Calculated properties

| crystal | space group | functional | result | experiment |
|---|---|---|---|---|
| SrSnSe2 | R-3m, No. 166 | r²SCAN | optical permittivity ε_opt 8.23; wavenumber of the lowest optical phonon at the Γ point 36 cm⁻¹; top of the phonon spectrum at Γ with the LO–TO correction applied 189 cm⁻¹; average frequency ω_avg of the polar lattice vibrations 39 cm⁻¹ | - |
| ordered Mg0.25Zn0.75O | Pm-3m, No. 221 | r²SCAN | optical permittivity ε_opt 4.32; wavenumber of the lowest optical phonon at the Γ point 145 cm⁻¹; top of the phonon spectrum at Γ with the LO–TO correction applied 590 cm⁻¹ | - |
| MgGa6Al5Nb3O24 | Cm, No. 8 | r2SCANh | optical permittivity ε_opt 3.80; wavenumber of the lowest optical phonon at the Γ point 100 cm⁻¹; top of the phonon spectrum at Γ with the LO–TO correction applied 878 cm⁻¹; maximum principal value of the niobium Born effective charge tensor 10.80 e; largest principal refractive index 2.11 | - |
| Ta2O5 | C2 | r2SCANh | optical permittivity ε_opt 5.12; wavenumber of the lowest optical phonon at the Γ point -30 cm⁻¹; top of the phonon spectrum at Γ with the LO–TO correction applied 850 cm⁻¹ | Ta2O5 (phase not stated): electronic permittivity 4.8 |
| WO3 | P2_1/c, No. 14 | r²SCAN | optical permittivity ε_opt 5.35; wavenumber of the lowest optical phonon at the Γ point 57 cm⁻¹; top of the phonon spectrum at Γ with the LO–TO correction applied 1071 cm⁻¹; average frequency ω_avg of the polar lattice vibrations 197 cm⁻¹ | WO3 (phase not stated): electronic permittivity 5 (298 K, evaporated film) |
| alpha-Hg2MoO4 | C2/c, No. 15 | r²SCAN | optical permittivity ε_opt 6.31 | - |
| CmTiMoO6 | Pna2_1, No. 33 | HSE06, on the structure from r2SCAN+U | optical permittivity ε_opt 5.63 | - |
| Sr17LaCoTi6Ge2O36 | I4mm, No. 107 | r²SCAN | optical permittivity ε_opt 4.58; wavenumber of the lowest optical phonon at the Γ point 21 cm⁻¹; top of the phonon spectrum at Γ with the LO–TO correction applied 708 cm⁻¹; static birefringence 3.03; wavenumber of the lowest infrared-active vibration 124 cm⁻¹ | - |
| Pb7Sb2F20 | C2/m | r²SCAN | optical permittivity ε_opt 3.13 | - |
| GdW2O6N | Pa-3, No. 205 | HSE06, on the structure from r2SCAN | optical permittivity ε_opt 2.86 | - |
| TiO2 | Pbcn, No. 60 | HSE | optical permittivity ε_opt 5.98; wavenumber of the lowest optical phonon at the Γ point 43 cm⁻¹; top of the phonon spectrum at Γ with the LO–TO correction applied 838 cm⁻¹ | TiO2 (rutile, P42/mnm): electronic permittivity 7.33 (low temperature) |
| AlRe3O12 | R3c, No. 161 | r2SCANh | optical permittivity ε_opt 2.62; wavenumber of the lowest optical phonon at the Γ point 26 cm⁻¹; top of the phonon spectrum at Γ with the LO–TO correction applied 1079 cm⁻¹ | - |
| MgMoO4 | P-1 | r²SCAN | optical permittivity ε_opt 2.55; wavenumber of the lowest optical phonon at the Γ point 69 cm⁻¹; top of the phonon spectrum at Γ with the LO–TO correction applied 1002 cm⁻¹ | - |
| AcN | P6_3mc, No. 186 | r²SCAN | optical permittivity ε_opt 6.32; wavenumber of the lowest optical phonon at the Γ point 65 cm⁻¹; top of the phonon spectrum at Γ with the LO–TO correction applied 495 cm⁻¹; average frequency ω_avg of the polar lattice vibrations 322 cm⁻¹ | - |
| Mg7Si8O22(O2) | C2/m, No. 12 | r²SCAN | optical permittivity ε_opt 2.52; wavenumber of the lowest optical phonon at the Γ point 78 cm⁻¹; top of the phonon spectrum at Γ with the LO–TO correction applied 1180 cm⁻¹ | - |